First-principles data

GGA-PBEsol predicts that Cs2HfBr4ClI in I4mm has a shear sound speed (polycrystalline) of 1.114 km s⁻¹ and a Debye temperature from elastic wave velocities of 111.7 K.
PET-OMat-S (machine-learned potential) predicts that rhombohedral Al9Co2Ni4 in R3 has a shear sound speed (polycrystalline) of 4.050 km s⁻¹ and a Debye temperature from elastic wave velocities of 558.8 K.
PET-OMAD-S (machine-learned potential) predicts that monoclinic As3LaSb3Y5 in Cm has a shear sound speed (polycrystalline) of 2.461 km s⁻¹ and a Debye temperature from elastic wave velocities of 271.5 K.
MACE-MPA-0 (machine-learned potential) predicts that LiMgWPd9 in I4/mmm has a shear sound speed (polycrystalline) of 2.369 km s⁻¹ and a Debye temperature from elastic wave velocities of 317.1 K.
PET-OMat-S+D3(BJ) (machine-learned potential) gives Rb2SnBrCl5 in I4mm a shear sound speed (polycrystalline) of 1.451 km s⁻¹ and a Debye temperature from elastic wave velocities of 155.1 K.
PET-OMat-S (machine-learned potential) predicts that triclinic Ir2RuTi4 in P-1 has a shear sound speed (polycrystalline) of 2.772 km s⁻¹ and a Debye temperature from elastic wave velocities of 374.4 K.
GGA-PBEsol gives monoclinic CaRb2S2Se2Zn2 in Cm a shear sound speed (polycrystalline) of 2.093 km s⁻¹ and a Debye temperature from elastic wave velocities of 234.0 K.
SevenNet-0 (machine-learned potential) gives hexagonal PtSSc6Se in P-6 a shear sound speed (polycrystalline) of 2.401 km s⁻¹ and a Debye temperature from elastic wave velocities of 299.2 K.
r²SCAN predicts that Mg6Se4TeS in Cm has a shear sound speed (polycrystalline) of 2.341 km s⁻¹ and a Debye temperature from elastic wave velocities of 261.9 K.
MACE-MPA-0 (machine-learned potential) predicts that orthorhombic ordered Ta0.25Nb0.75Ni3 in Immm has a shear sound speed (polycrystalline) of 3.280 km s⁻¹ and a Debye temperature from elastic wave velocities of 469.5 K.
PET-MAD-S 1.6 (machine-learned potential) gives triclinic Cl8K2NaPb2 in P-1 a shear sound speed (polycrystalline) of 1.447 km s⁻¹ and a Debye temperature from elastic wave velocities of 143.6 K.
PET-OMat-S (machine-learned potential) predicts that orthorhombic ordered EuSe0.5S1.5 in Imm2 has a shear sound speed (polycrystalline) of 1.923 km s⁻¹ and a Debye temperature from elastic wave velocities of 216.5 K.